Simulation summary

HSE06 on r²SCAN geometries gives an O atom (neighbours Zn at 1.91 Å (which has 3 O), Zn at 1.93 Å (4 O), Zn at 2.07 Å (4 O), In at 2.24 Å (5 O); 2.7 Å from the defect) at an O vacancy (charge +1; the missing O was bonded to 2 In, 1 Ga and 1 Zn; nearest metals Ga at 1.9 Å, Zn at 2.0 Å, In at 2.2 Å, In at 2.3 Å and Ga at 3.7 Å) in amorphous InGaZnO4 (cooled at 270 K/ps) (remark: not checked against measurements; a learned potential made the glass; it may ionize in a larger cell; this form is never the stable one in HSE06) an isotropic ¹⁷O hyperfine coupling of -75.9 MHz, a principal ¹⁷O hyperfine value (smallest in size) of -70.4 MHz, a principal ¹⁷O hyperfine value (middle in size) of -71.0 MHz and a principal ¹⁷O hyperfine value (largest in size) of -86.2 MHz.